| Formula | Space group | Theory | Result |
|---|---|---|---|
| orthorhombic Ti2ScN3 | Immm | r²SCAN | relative width of the superconducting gap distribution on the Fermi surface in r2SCAN, with any spin-orbit coupling correction 54 %; intrinsic London penetration depth from r²SCAN, with any correction for spin-orbit coupling 40 nm; r2SCAN superconducting coherence length in the clean limit, including any spin-orbit correction 133 nm; electron–phonon coupling constant times mean square phonon energy (r2SCAN, including any spin–orbit correction) 1068 meV²; logarithmic moment ω_log of the Eliashberg spectral function at the r2SCAN level, after any spin-orbit correction 36.2 meV |
| Sc3Zr3N4 | C2/m | r²SCAN | relative width of the superconducting gap distribution on the Fermi surface in r2SCAN, with any spin-orbit coupling correction 35 %; intrinsic London penetration depth from r²SCAN, with any correction for spin-orbit coupling 84 nm; r2SCAN superconducting coherence length in the clean limit, including any spin-orbit correction 174 nm; electron–phonon coupling constant times mean square phonon energy (r2SCAN, including any spin–orbit correction) 624 meV²; logarithmic moment ω_log of the Eliashberg spectral function at the r2SCAN level, after any spin-orbit correction 26.9 meV |
| MgRhIn4 | I4/mcm | r²SCAN | relative width of the superconducting gap distribution on the Fermi surface in r2SCAN, with any spin-orbit coupling correction 66 %; defect-free London length λ_L 58 nm; r2SCAN superconducting coherence length in the clean limit, including any spin-orbit correction 293 nm; electron–phonon coupling constant times mean square phonon energy (r2SCAN, including any spin–orbit correction) 81 meV²; logarithmic moment ω_log of the Eliashberg spectral function at the r2SCAN level, after any spin-orbit correction 8.8 meV |
| orthorhombic ZnZr3N | Cmcm | r²SCAN | relative width of the superconducting gap distribution on the Fermi surface in r2SCAN, with any spin-orbit coupling correction 62 %; intrinsic London penetration depth from r²SCAN, with any correction for spin-orbit coupling 74 nm; r2SCAN superconducting coherence length in the clean limit, including any spin-orbit correction 190 nm; electron–phonon coupling constant times mean square phonon energy (r2SCAN, including any spin–orbit correction) 254 meV²; logarithmic moment ω_log of the Eliashberg spectral function at the r2SCAN level, after any spin-orbit correction 16.9 meV; μ₀H_c(0 K) 18 mT |
| trigonal In7Mg2 | P-31m | r²SCAN | relative width of the superconducting gap distribution on the Fermi surface in r2SCAN, with any spin-orbit coupling correction 31 %; intrinsic London penetration depth from r²SCAN, with any correction for spin-orbit coupling 35 nm; r2SCAN superconducting coherence length in the clean limit, including any spin-orbit correction 290 nm; electron–phonon coupling constant times mean square phonon energy (r2SCAN, including any spin–orbit correction) 68 meV²; Allen–Dynes logarithmic average frequency 5.4 meV |
| cubic Zr4BN3 | Pm-3m | r²SCAN | relative width of the superconducting gap distribution on the Fermi surface in r2SCAN, with any spin-orbit coupling correction 59 %; intrinsic London penetration depth from r²SCAN, with any correction for spin-orbit coupling 46 nm; r2SCAN superconducting coherence length in the clean limit, including any spin-orbit correction 120 nm; electron–phonon coupling constant times mean square phonon energy (r2SCAN, including any spin–orbit correction) 1058 meV²; logarithmic moment ω_log of the Eliashberg spectral function at the r2SCAN level, after any spin-orbit correction 31.6 meV |
| tetragonal In4AsSe3 | I4/mmm | r²SCAN | relative width of the superconducting gap distribution on the Fermi surface in r2SCAN, with any spin-orbit coupling correction 35 %; intrinsic London penetration depth from r²SCAN, with any correction for spin-orbit coupling 42 nm; r2SCAN superconducting coherence length in the clean limit, including any spin-orbit correction 235 nm; electron–phonon coupling constant times mean square phonon energy (r2SCAN, including any spin–orbit correction) 109 meV²; logarithmic moment ω_log of the Eliashberg spectral function at the r2SCAN level, after any spin-orbit correction 11.2 meV; clean-limit depairing current density 24.7 MA/cm² |
| orthorhombic Zr4SiC2 | Cmcm | r²SCAN | relative width of the superconducting gap distribution on the Fermi surface in r2SCAN, with any spin-orbit coupling correction 48 %; defect-free London length λ_L 75 nm; r2SCAN superconducting coherence length in the clean limit, including any spin-orbit correction 392 nm; electron–phonon coupling constant times mean square phonon energy (r2SCAN, including any spin–orbit correction) 562 meV²; logarithmic moment ω_log of the Eliashberg spectral function at the r2SCAN level, after any spin-orbit correction 26.9 meV |
| Ti8ON7 | Fm-3m | r²SCAN | relative width of the superconducting gap distribution on the Fermi surface in r2SCAN, with any spin-orbit coupling correction 44 %; defect-free London length λ_L 55 nm; r2SCAN superconducting coherence length in the clean limit, including any spin-orbit correction 45 nm; electron–phonon coupling constant times mean square phonon energy (r2SCAN, including any spin–orbit correction) 1147 meV²; logarithmic moment ω_log of the Eliashberg spectral function at the r2SCAN level, after any spin-orbit correction 34.5 meV |
| rhombohedral Ti3ON | R3c | r²SCAN | relative width of the superconducting gap distribution on the Fermi surface in r2SCAN, with any spin-orbit coupling correction 15 %; defect-free London length λ_L 82 nm; r2SCAN superconducting coherence length in the clean limit, including any spin-orbit correction 28 nm; electron–phonon coupling constant times mean square phonon energy (r2SCAN, including any spin–orbit correction) 957 meV²; logarithmic moment ω_log of the Eliashberg spectral function at the r2SCAN level, after any spin-orbit correction 31.6 meV |
| Nb2S | P4/nmm | r²SCAN | relative width of the superconducting gap distribution on the Fermi surface in r2SCAN, with any spin-orbit coupling correction 132 %; intrinsic London penetration depth from r²SCAN, with any correction for spin-orbit coupling 75 nm; superconducting coherence length in the clean limit 32.7 nm; electron–phonon coupling constant times mean square phonon energy (r2SCAN, including any spin–orbit correction) 343 meV²; logarithmic moment ω_log of the Eliashberg spectral function at the r2SCAN level, after any spin-orbit correction 14.7 meV |
| orthorhombic ZnSm3O | Cmcm | r²SCAN | relative width of the superconducting gap distribution on the Fermi surface in r2SCAN, with any spin-orbit coupling correction 46 %; intrinsic London penetration depth from r²SCAN, with any correction for spin-orbit coupling 92 nm; r2SCAN superconducting coherence length in the clean limit, including any spin-orbit correction 211 nm; electron–phonon coupling constant times mean square phonon energy (r2SCAN, including any spin–orbit correction) 112 meV²; logarithmic moment ω_log of the Eliashberg spectral function at the r2SCAN level, after any spin-orbit correction 10.6 meV |